Calculated properties

formula, space group, case, functional, remark, result
Hf3RuCd2, "P4/mmm, no. 123", -, DFT (LDA), -, ΔEf -0.26 eV per atom
NiSn, "P6_3/mmc, no. 194", -, DFT (PBEsol), without LO-TO splitting, highest phonon wavenumber at q = 0 (without LO–TO splitting) 263 cm⁻¹
Ti2PtNiGe2, "R3m, no. 160", -2% [0001] uniaxial strain, DFT (PBEsol), -, mean atomic volume 15.8 Å^3/atom
Cu3InC, "Pm-3m, no. 221", -, DFT (r2SCAN), -, mean atomic volume 12.8 Å^3/atom
Rb2Li2TeSe, Imma, -, DFT (r2SCAN), -, static εr 8.4
SiGe3S4Se4, Imm2, -, rVV10, -, ΔEf -0.35 eV per atom
CaGeTe2, "R-3m, no. 166", -, DFT (PBEsol), -, lowest Γ-point phonon frequency excluding acoustic modes (imaginary reported as negative) 76.58 cm⁻¹; average electronic part of the relative permittivity 13.71; polarization-averaged long-wavelength refractive index 3.702
Cs2Li4Br5Cl, "I-42m, no. 121", at a pressure of 1 GPa, DFT (r2SCAN), without LO-TO splitting, highest phonon wavenumber at q = 0 (without LO–TO splitting) 398 cm⁻¹
ZnHfN2, "I-42d, no. 122", -, AM05, -, structural energy difference relative to the P3m1 form 113.1 meV per atom
In2GaSb3, "I-4m2, no. 119", -, DFT (PBEsol), -, C44 29.62 GPa; Voigt-Reuss-Hill Poisson ratio ν_VRH 0.283; Vickers hardness predicted by an empirical model 3.454 GPa; aggregate compressional wave velocity VP 3.660 km s⁻¹; transverse acoustic velocity vT in polycrystalline form 2.012 km s⁻¹; θD^el 209.1 K
LaCd, "Cmcm, no. 63", -, WC, -, electronic DOS in a window of about ±0.2 eV centered on the Fermi energy 1.122 states/eV per atom; average band velocity magnitude at EF 2.998 10⁵ m/s
TiGeSi2O8, "Immm, no. 71", -, DFT (r2SCAN), -, lowest Γ-point phonon frequency excluding acoustic modes (imaginary reported as negative) 130.4 cm⁻¹; average electronic part of the relative permittivity 4.378; polarization-averaged long-wavelength refractive index 2.092
CoAg5, "Cmmm, no. 65", -, DFT (PBEsol), not the ground state, electronic DOS in a window of about ±0.2 eV centered on the Fermi energy 0.756 states/eV per atom; arithmetic mean of the Voigt and Reuss shear moduli 37.97 GPa; Hill-averaged Young's modulus 103.5 GPa; largest local spin magnetic moment μ_spin 1.719 μ_B; Voigt-Reuss-Hill Poisson ratio ν_VRH 0.363; aggregate compressional wave velocity VP 4.094 km s⁻¹
V2NSb, "P6_3/mmc, no. 194", -, PET-OMAD-S (machine-learned potential), -, bulk modulus B 161 GPa
Sr3AlO, Pm-3m, on the lattice of Sr3InO, DFT (r2SCAN), -, mean nearest-neighbour distance 2.819 angstrom; ⟨d⟩ from the Al site to its 12 NNs 3.682 angstrom
InBNP, "Pmc2_1, no. 26", -, hybrid DFT (HSE06), doubtful: it includes the strain energy of another functional's geometry, ΔEf -0.10 eV per atom